Calculated properties

When Li₃Pb (space group Fm3̄m) (in the unit cell of Li₃Ge) is calculated with revPBE+D3(BJ), the bulk modulus K is 72 GPa.